- amorphous phase of In-Ga-Zn-O with 1:4:1 cation stoichiometry, Ga atom (bonded to 5 O; to 4 O without the defect; 2.84 Å from the defect) at an O vacancy (charge +2; the missing O was bonded to 3 Ga; nearest metals Ga at 2.4 Å, Ga at 2.8 Å, Ga at 2.9 Å, Ga at 3.2 Å and Ga at 3.3 Å): r2SCAN (remark: such values missed their lab check; a learned potential made the glass; includes a lasting rearrangement of the glass) nuclear quadrupole coupling constant C_Q of ⁷¹Ga -15.2 MHz, EFG asymmetry parameter η 0.67
- In-Ga-O in the amorphous phase (In:Ga at. ratio 1:5), Ga atom (bonded to 4 O at 1.81 to 1.88 Å) (the higher in coupling of 2 such), pristine structure from quench run 6: r2SCAN (remark: such values missed their lab check; a learned potential made the glass) nuclear quadrupole coupling constant C_Q of ⁷¹Ga 22.5 MHz, EFG asymmetry parameter η 0.49
- Ga2O3 with an amorphous structure, Ga atom (bonded to 4 O; 3.80 Å from the defect) at an O vacancy holding two H (charge 0; as two H on metals; the missing O was bonded to 3 Ga; nearest metals Ga at 1.6 Å, Ga at 2.0 Å, Ga at 2.1 Å, Ga at 3.0 Å and Ga at 3.6 Å): HSE06 on r²SCAN geometries (remark: such values missed their lab check; a learned potential made the glass) nuclear quadrupole coupling constant C_Q of ⁷¹Ga 14.4 MHz
- Ga-Zn-O in the amorphous phase (Ga:Zn at. ratio 5:1), Ga atom (with a share of the trapped electrons; neighbours O at 1.93, 1.95 and 1.97 Å; nearest metal Zn at 2.60 Å; 1.29 Å from the defect) at an O vacancy (charge 0; the missing O was bonded to 2 Ga and 1 Zn; nearest metals Ga at 1.3 Å, Zn at 1.8 Å, Ga at 2.4 Å, Ga at 2.9 Å and Zn at 3.5 Å): HSE06 on r²SCAN geometries (remark: such values missed their lab check; a learned potential made the glass) nuclear quadrupole coupling constant C_Q of ⁷¹Ga -30.1 MHz, EFG asymmetry parameter η 0.19
- amorphous phase of In-Ga-Zn-O with 3:2:1 cation stoichiometry, Ga atom (bonded to 5 O; to 4 O without the defect; 3.94 Å from the defect) at an O vacancy (charge +2; the missing O was bonded to 3 In and 1 Ga; nearest metals In at 2.3 Å, In at 2.4 Å, Ga at 2.4 Å, In at 2.5 Å and Ga at 3.7 Å): r2SCAN (remark: such values missed their lab check; a learned potential made the glass) nuclear quadrupole coupling constant C_Q of ⁷¹Ga -7.8 MHz, EFG asymmetry parameter η 0.39
- amorphous In-Ga-Zn oxide (In:Ga:Zn = 2:1:3), Ga atom (neighbours O at 1.81, 1.83, 1.88 and 1.98 Å; nearest metal In at 2.99 Å; 2.44 Å from the defect) at interstitial H (charge +1; as a hydroxyl; nearest metals Ga at 2.4 Å, Zn at 2.6 Å, Zn at 2.7 Å, In at 2.7 Å and Ga at 3.0 Å): HSE06 on r²SCAN geometries (remark: such values missed their lab check; a learned potential made the glass) nuclear quadrupole coupling constant C_Q of ⁷¹Ga 27.3 MHz, EFG asymmetry parameter η 0.51
- Ga-Zn-O in the amorphous phase (Ga:Zn at. ratio 2:1), Ga atom (bonded to 4 O; 3.74 Å from the defect) at an O vacancy (charge 0; the missing O was bonded to 2 Ga and 1 Zn; nearest metals Ga at 1.5 Å, Ga at 1.6 Å, Zn at 3.3 Å, Ga at 3.3 Å and Ga at 3.5 Å): HSE06 on r²SCAN geometries (remark: such values missed their lab check; a learned potential made the glass) nuclear quadrupole coupling constant C_Q of ⁷¹Ga -13.0 MHz
- amorphous In-Ga oxide (In:Ga = 1:2), Ga atom (bonded to 5 O; 3.34 Å from the defect) at interstitial H (charge -1; as a hydroxyl; nearest metals Ga at 2.4 Å, Ga at 2.5 Å, Ga at 2.7 Å, Ga at 2.8 Å and In at 3.2 Å): r2SCAN (remark: such values missed their lab check; a learned potential made the glass; it may ionize in a larger cell; metals trap two of the electrons, and in HSE06 such forms are almost never as stable as charge +1) nuclear quadrupole coupling constant C_Q of ⁷¹Ga -12.2 MHz, EFG asymmetry parameter η 0.51
- amorphous In-Ga-Zn oxide (In:Ga:Zn = 5:1:6), Ga atom (bonded to 4 O; 2.55 Å from the defect) at interstitial H (charge +1; as a hydroxyl; nearest metals Zn at 2.4 Å, Ga at 2.5 Å, In at 2.7 Å, In at 2.7 Å and In at 3.0 Å): LAK on r²SCAN geometries (remark: such values missed their lab check; a learned potential made the glass; includes a lasting rearrangement of the glass) nuclear quadrupole coupling constant C_Q of ⁷¹Ga 14.6 MHz
- amorphous phase of In-Ga-Zn-O with 1:3:2 cation stoichiometry, Ga atom (bonded to 5 O; to 4 O without the defect; 3.80 Å from the defect) at an O vacancy with one H 3.6 Å away (charge -1; as H on metal; the missing O was bonded to 1 Ga and 3 Zn; the metals nearest to the vacant site are Zn at 1.2 Å, Ga at 1.6 Å, Zn at 2.4 Å, Ga at 3.0 Å and Ga at 3.5 Å): LAK on r²SCAN geometries (remark: such values missed their lab check; a learned potential made the glass; metals trap two of the electrons, and in HSE06 such forms are almost never as stable as charge +1) nuclear quadrupole coupling constant C_Q of ⁷¹Ga -23.0 MHz
- amorphous phase of In-Ga-Zn-O with 1:2:1 cation stoichiometry, Ga atom (bonded to 4 O; 2.86 Å from the defect) at interstitial H (charge +1; as a hydroxyl; nearest metals Ga at 2.3 Å, Ga at 2.4 Å, In at 2.8 Å, Ga at 2.9 Å and In at 3.0 Å): r2SCAN (remark: such values missed their lab check; a learned potential made the glass; includes a lasting rearrangement of the glass) nuclear quadrupole coupling constant C_Q of ⁷¹Ga -14.7 MHz, EFG asymmetry parameter η 0.62
- amorphous In-Ga-Zn oxide (In:Ga:Zn = 3:1:1), Ga atom (bonded to 4 O; 2.38 Å from the defect) at interstitial H (charge -1; as a hydroxyl; nearest metals Ga at 2.4 Å, Ga at 2.4 Å, In at 3.0 Å, In at 3.0 Å and Zn at 3.3 Å): r2SCAN (remark: such values missed their lab check; a learned potential made the glass; metals trap two of the electrons, and in HSE06 such forms are almost never as stable as charge +1; includes a lasting rearrangement of the glass) nuclear quadrupole coupling constant C_Q of ⁷¹Ga -20.7 MHz, EFG asymmetry parameter η 0.67
- amorphous Ga-Zn oxide (Ga:Zn = 1:1), Ga atom (bonded to 5 O; 2.42 Å from the defect) at interstitial H (charge +1; as a hydroxyl; nearest metals Ga at 2.4 Å, Ga at 2.4 Å, Zn at 2.5 Å, Zn at 2.6 Å and Zn at 2.9 Å): LAK on r²SCAN geometries (remark: such values missed their lab check; a learned potential made the glass) nuclear quadrupole coupling constant C_Q of ⁷¹Ga 16.3 MHz
- amorphous phase of In-Ga-Zn-O with 2:3:1 cation stoichiometry, Ga atom (neighbours O at 1.83, 1.91, 1.92 and 1.99 Å; H at 1.76 Å; nearest metal Ga at 2.93 Å; 1.76 Å from the defect) at an O vacancy holding one H (charge -1; as H on metal; the missing O was bonded to 1 In, 2 Ga and 1 Zn; nearest metals Zn at 1.6 Å, Ga at 2.0 Å, Ga at 2.1 Å, In at 2.5 Å and Ga at 2.9 Å): HSE06 on r²SCAN geometries (remark: such values missed their lab check; a learned potential made the glass; it may ionize in a larger cell; metals trap two of the electrons, and in HSE06 such forms are almost never as stable as charge +1) nuclear quadrupole coupling constant C_Q of ⁷¹Ga -17.6 MHz, EFG asymmetry parameter η 0.74
- In-Ga-O in the amorphous phase (In:Ga at. ratio 1:1), Ga atom (bonded to 4 O; 2.42 Å from the defect) at interstitial H (charge +1; as a hydroxyl; nearest metals Ga at 2.4 Å, In at 2.6 Å, In at 2.6 Å, In at 2.7 Å and In at 2.9 Å): r2SCAN (remark: such values missed their lab check; a learned potential made the glass) nuclear quadrupole coupling constant C_Q of ⁷¹Ga 11.3 MHz, EFG asymmetry parameter η 0.86
- amorphous In-Ga-Zn oxide (In:Ga:Zn = 1:1:2), Ga atom (bonded to 4 O; 3.52 Å from the defect) at an O vacancy holding one H (charge +1; as H on metal; the missing O was bonded to 1 Ga and 2 Zn; nearest metals Ga at 1.9 Å, Zn at 1.9 Å, Zn at 2.5 Å, Ga at 3.3 Å and Zn at 3.4 Å): LAK on r²SCAN geometries (remark: such values missed their lab check; a learned potential made the glass) nuclear quadrupole coupling constant C_Q of ⁷¹Ga -20.7 MHz